| Compound | Case | Method | Remark | Result |
|---|---|---|---|---|
| cyclo[C(CH2CH3)(O)CHCCHCH]* + O* → cyclo[C(CH2CH3)(O)CCCHCH]* + OH* on Rh(211) | - | harmonic transition-state theory on RPBE//rev-vdW-DF2 | - | log10 of the forward rate coefficient in s⁻¹ per surface site at 200 °C, for unit coverages of the reactants 4.2; log10 of the forward rate coefficient in s⁻¹ per surface site at 300 °C, for unit coverages of the reactants 5.8; log10 of the forward rate coefficient in s⁻¹ per surface site at 400 °C, for unit coverages of the reactants 6.9; log10 of the reverse rate constant in s⁻¹ at 300 °C, per site at unit coverages 2.3 |
| dissociation step *WO(CH3)F3 → *WOF3 + *CH3 on the (110) facet of W | - | harmonic transition-state theory on r²SCAN+rVV10//rev-vdW-DF2 | the same calculation in rev-vdW-DF2 missed its lab check on barriers | decadic logarithm of the forward rate coefficient in s⁻¹ at 200 °C 8.1; decadic logarithm of the forward rate coefficient in s⁻¹ at 300 °C 9.1; decadic logarithm of the forward rate coefficient in s⁻¹ at 400 °C 9.7; log10 of the reverse rate constant in s⁻¹ at 300 °C, per site at unit coverages -1.2 |
| the reaction SiHF3* → SiHF2* + F* on Mo(111) | - | harmonic transition-state theory on rev-vdW-DF2 | this method missed its lab check on barriers; it probably has a faster way to split; the saddle is mainly another motion than the bond's breaking | decadic logarithm of the forward rate coefficient in s⁻¹ at 200 °C 10.7; decadic logarithm of the forward rate coefficient in s⁻¹ at 300 °C 11.0; decadic logarithm of the forward rate coefficient in s⁻¹ at 400 °C 11.2; log10 of the reverse rate constant in s⁻¹ at 300 °C, per site at unit coverages -4.0; log10 of the probability of reaction per surface impingement from the gas at 300 °C -1.8 |
| reaction Ru(C2H5)Cp(CO)2* → Ru(CH3CH)Cp(CO)2* + H* on Ru(0001) precovered with 3.1 C2H5 per nm² | periodic surface cell of 1.59 square nanometres | harmonic transition-state theory on RPBE//rev-vdW-DF2 | the barrier may be too high, as the path starts above the reactants' lowest state; may be too fast, as any rise to the separated fragments isn't counted; the reactant is unbound in this method, so this means little | decadic logarithm of the forward rate coefficient in s⁻¹ at 200 °C 5.7; decadic logarithm of the forward rate coefficient in s⁻¹ at 300 °C 7.0; decadic logarithm of the forward rate coefficient in s⁻¹ at 400 °C 8.0 |
| the reaction cyclo[C(CHCH2)CHCHCHCH]* → cyclo[C(CHCH)CHCHCHCH]* + H* on Ni(111) | - | harmonic transition-state theory on rev-vdW-DF2 | this method missed its lab check on barriers | decadic logarithm of the forward rate coefficient in s⁻¹ at 200 °C 7.7; decadic logarithm of the forward rate coefficient in s⁻¹ at 300 °C 8.6; decadic logarithm of the forward rate coefficient in s⁻¹ at 400 °C 9.2; log10 of the reverse rate constant in s⁻¹ at 300 °C, per site at unit coverages 7.8 |
| the reaction CH3OH* + F* → CH3O* + HF* on Ir(111) | - | harmonic transition-state theory on r²SCAN+rVV10//rev-vdW-DF2 | the same calculation in rev-vdW-DF2 missed its lab check on barriers; a lower minimum lies just before the saddle | log10 of the forward rate coefficient in s⁻¹ per surface site at 200 °C, for unit coverages of the reactants 11.3; log10 of the forward rate coefficient in s⁻¹ per surface site at 300 °C, for unit coverages of the reactants 11.7; log10 of the forward rate coefficient in s⁻¹ per surface site at 400 °C, for unit coverages of the reactants 12.1 |
| CH2CNHC(a) → CH2CNC(a) + H(a) on CoSi(100)-Co/Si | - | harmonic transition-state theory on rev-vdW-DF2 | this method missed its lab check on barriers | decadic logarithm of the forward rate coefficient in s⁻¹ at 200 °C -0.6; decadic logarithm of the forward rate coefficient in s⁻¹ at 300 °C 1.8; decadic logarithm of the forward rate coefficient in s⁻¹ at 400 °C 3.5; log10 of the reverse rate constant in s⁻¹ at 300 °C, per site at unit coverages -1.2 |
| reaction H2* + O* → OH* + H* on Mo/Si-terminated tetragonal MoSi2(110) | - | harmonic transition-state theory on RPBE//rev-vdW-DF2 | - | log10 of the forward rate coefficient in s⁻¹ per surface site at 200 °C, for unit coverages of the reactants 1.7; log10 of the forward rate coefficient in s⁻¹ per surface site at 300 °C, for unit coverages of the reactants 3.6; log10 of the forward rate coefficient in s⁻¹ per surface site at 400 °C, for unit coverages of the reactants 4.8; log10 of the reverse rate constant in s⁻¹ at 300 °C, per site at unit coverages 8.5 |